Computed values

r²SCAN gives S at the Σ17 (530)[001] symmetric tilt grain boundary in bcc Mo (substituting on the most compressed Mo site, one solute atom per 0.87 nm²) (remark: this method missed its lab check) an E$_{seg}$ vs. substitutional solute in bulk Mo (E$_{seg}$ < 0: segregation favored) of -1.72 eV.